{"formula": "ScInN2", "sg": "P3m1", "case": "4 + 4 superlattice", "xc": "PBEsol", "remark": "doubtful", "lattice constant c [Å]": 20.30}